Calculated properties

| Crystal | Symmetry | System | Theory | Result |
|---|---|---|---|---|
| AuPb4 | Ccce | - | DFT-PBE | density of states within about 0.2 eV of the Fermi level 0.472 states/eV per atom |
| EuCaTi2O6 | P4/mmm, No. 123 | - | MACE-MPA-0 (machine-learned potential) | bulk modulus 180 GPa |
| PtSe2 | - | sheet | DFT-PBEsol | mean in-plane Young's modulus of the sheet 67.93 N/m |
| CuIn2PS2 | I-4m2 | - | DFT-PBEsol | bulk modulus 72 GPa |
| B2 CsCl | - | +1.5% biaxial strain in the (001) plane, other dimensions held | DFT (LDA) | energy relative to the unstrained cell 2.401 meV/atom; mean in-plane stress, positive in tension 0.835 GPa |
| GaNbO4 | P21/c, No. 14 | - | DFT-PBEsol | density 6.332 g/cm³; mean distance to the nearest neighbour 1.993 Å; lattice constant a 4.924 Å; lattice constant b 4.937 Å; lattice constant c 4.890 Å; β of the conventional cell 90.52 ° |
| TiSiC2 | R3m, No. 160 | - | DFT-PBE | theoretical band gap 1.3 eV |
| MgZnAl4O8 | F-43m, No. 216 | - | DFT-r2SCAN | hole mass (harmonic mean over directions) 1.121 m_e |